First-principles data

According to r2SCAN+rVV10, KAgMgTe2 (space group P2/m) has an enthalpy of formation of -0.9 eV/atom.
At the r²SCAN level, Cs5TaCu2P4 (space group P2_1/c) shows an E_compound − E_competing phases of 32 meV/atom.
At the r²SCAN level, InSnSeBr (space group Pmn2_1) shows a m*_DOS,e of 0.38 m_0, a m*_e along the lightest axis of 0.14 m_0, a heaviest principal electron mass of 0.45 m_0, an energy separation to the next conduction band at the CBM of 0.99 eV, a density of states effective mass of holes m_dh of 1.01 m_0 and a lowest hole effective mass in any crystal direction of 0.23 m_0.
According to r²SCAN, Cu3TaTeSe3 (space group R3m) has an electron effective mass of 1.08 m_0.
At the phonons alone in PBEsol, at 300 K level, Ni3Pd3Si2P (space group P-62m) shows a 300 K mean free path of conduction electrons of 17.8 nm.
At the r2SCAN+rVV10 level, Na5SbF4 (space group P-3m1) shows a mass density of 3.52 g/cm³, an E_compound − E_competing phases of 58 meV/atom, a cohesive energy E_c of 3.62 eV/atom and a density of states at the Fermi energy of 0.04 per eV per atom.
At the HSE level, CsNaBe2Cl6 (space group C2/c) shows a computed band gap of 7.0 eV.
At the phonons alone in r2SCAN, at 300 K level, NiPtInSb (space group P3m1) shows a r2SCAN electron mean free path at 300 K of 11.8 nm.